At the r2SCAN+D3(BJ) level, N(S) (site 2 of 6) in W3NbS6Te2 [P3m1] (1 in 18) shows an a of 3.287 angstrom, a unit-cell edge length c of 25.38 angstrom, an average bond length at the dopant site (3 nearest neighbors) of 1.998 angstrom and a relative variation of the volume per atom of -0.462 %. At the r2SCAN level, Sb(Te) in AgLaSrSTe2 [Cmcm] (1 in 12) shows an a of 4.460 angstrom, a cell length b of 14.60 angstrom, a unit-cell edge length c of 10.98 angstrom, a mean dopant–nearest-neighbour distance of 2.769 angstrom and a relative variation of the volume per atom of -0.318 %.